Simulation summary

DFT-r2SCAN run on Sr3AlN3(001) surface in P21/c, Sr-terminated, with N beneath, from the bulk band edges finished: electron affinity (EA) = -0.05 eV